Calculations on In2S3 bilayer (α-In2Se3 type) with the upper layer fourfold side down on the lower layer fourfold side up, sliding from AcBbA BcCaB to AcBbA CaAbC (at -2% biaxial strain, sites lettered from the bottom, anions in capitals) with HSE06-D3(BJ) on r2SCAN+rVV10 geometries (remark: not checked against measurements; a layer's own planes slip at some shifts, so it may keep its form only by symmetry) yield a change in the potential step ΔV = V(vacuum above) − V(vacuum below) of -20.5 mV and a switchable out-of-plane polarization P_2D (half the absolute change in dipole per area) of 0.091 pC/m.
Calculations on a Ge dopant on a P site (Ge(P)) in ordered Ga0.75Al0.25P (P-43m, #215) (an ordered alloy) with DD-RSH-CAM (remark: this method missed its lab check on levels) yield an emission bandwidth at 300 K for electron capture by a center of charge 0 of 0.33 eV.
Calculations on interstitial La in amorphous Ti47N33O20 (relaxed from the largest voids, mean over sites) with r2SCAN meta-GGA (remark: not checked against measurements; a learned potential made the glass; the glass settled further at some sites) yield a solution energy relative to bulk La of -1.08 eV.
Calculations on heavily aluminum-doped ZnSe (F-43m, 1.4×10²¹ dopant atoms/cm³ on 6.25% of the zinc sites) (periodic array of neutral dopants, at the undoped r2SCAN lattice, no spin-orbit coupling) with r2SCAN meta-GGA (remark: the same calculation in HSE06 missed its lab check) yield a ΔEBM (pristine host, rigid-band model, equal electron density) of 1.477 eV, a m*e,opt of the undoped host in the RBA at matched carrier density of 0.409 mₑ and a rigid-band unscreened plasma energy of the pristine host at equal electron density of 2.15 eV.